Simulation summary

## CaReF6 (#148), -2.4% axial strain in the [0001] direction
r2SCAN results
remark: doubtful: it relaxed to a cell whose proportions differ from the given one's by over 8%
largest spin moment on one atom: 2.585 μB
median energy of the optical transitions: 11.17 eV
uniaxial stress, positive in tension: -0.418 GPa

## Li2CoCrO4 (#12), +0.5% axial strain in the [001] direction
WC results
largest spin moment on one atom: 2.477 μB

## BaCrS2 (#129), uudd state
AM05 results
largest spin moment on one atom: 3.046 μB
energy relative to the parallel start: 42.12 meV per Cr atom

## Sr3RuFe2O9 (#164), (11-20)-plane biaxial strain: -0.5%
HSE06 results
largest spin moment on one atom: 3.947 μB

## CrRhF6 (#163), keeping the CuRhF6 lattice
GAM results
largest spin moment on one atom: 2.921 μB

## MnZnGa4O8 (#216), (111)-plane biaxial strain: -1%
HSE06 results
largest spin moment on one atom: 4.518 μB

## LiFeHfSnO6 (R3)
r2SCAN+rVV10 results
remark: not the ground state
largest spin moment on one atom: 4.063 μB

## alpha-oxygen (O), +2% [010] uniaxial strain, lateral dimensions fixed
rVV10 results
largest spin moment on one atom: 0.645 μB